{"compound": "Au3InSr2Zn4", "space_group": "P-4m2, #115", "method": "DFT-r2SCAN", "Fermi-level density of states g(E_F) in the presence of SOC [per eV per atom]": 0.48}
{"compound": "As2Hf2O9", "space_group": "C2/m, #12", "method": "DFT-r2SCAN", "mean Bader effective charge Q_B of Hf [e]": 2.80, "mean Bader effective charge Q_B of As [e]": 2.92, "mean Bader effective charge Q_B of O [e]": -1.27}